PBEsol on rescaled r²SCAN geometries predicts that a free-standing 0.96 nm diameter [110] nanowire of Rh in Fm-3m (14 atoms per repeat) (remark: functionals differ widely on its moments) has a largest local magnetic moment on any atom of 0.30 μB, a minimum local magnetic moment (negative if antiparallel to the largest) of 0.03 μB and a net total of the atom-resolved magnetic moments (14-atom cell) of 2.80 μB.